Computed values

LuSi₂NbO₈ in I-4m2 by TM -> mean atomic volume 11.0 Å3/atom
SrMn₂P₂ in P-3m1 by MS0 (remark: doubtful: the cells may be in different spin or electronic states, so their differences needn't come from the stated change) -> density of states within about 0.2 eV of the Fermi energy 0.603 states/eV per atom, spin polarization near E_F -9.97 %
HfNb4 in R-3m, on the lattice of TiNb4 by OFR2 -> density of states within about 0.2 eV of the Fermi energy 1.353 states/eV per atom
Li₂TlAsS₄ in I-42m by LDA -> lowest ω_opt(Γ) (< 0 if imaginary) 44.56 cm^-1
NaAl₂BiO₆ in R3 by r²SCAN (remark: without LO-TO splitting) -> ω_max(Γ) 741 cm^-1
Cs₂RbTlPd₂S₄ in Cm by DD-RSH-CAM -> calculated band-gap energy 2.74 eV
PbHg₄Se₅ in I-4m2 by GGA-PBEsol (remark: without LO-TO splitting) -> ω_max(Γ) 164 cm^-1
Mg₂Sn₃S₅ in R-3m by r²SCAN -> crystal density 4.293 g/cm3, average nearest-neighbour interatomic distance 2.769 Å, unit cell dimension a 3.921 Å, unit cell dimension c 49.25 Å, avg. NN distance at the Sn site (6 neighbors) 2.880 Å
ordered In₀.₅Al₀.₅Se in I4/mcm by LDA -> bulk modulus B_0 39 GPa
tetradymite Bi₂Te₂S, +1.2% shear, axes [11-20] and [0001] by r²SCAN+rVV10 -> total energy per atom referenced to zero strain 0.231 meV atom⁻¹, shear stress τ 0.189 GPa
Al2ZnSnN4 in Pm by TASK -> hole conductivity effective mass (directional harmonic mean) 0.678 m₀
TaSi₅C₄Ge₂ in P3m1 by r²SCAN-L -> density of states within about 0.4 eV of the Fermi energy 0.275 states/eV per atom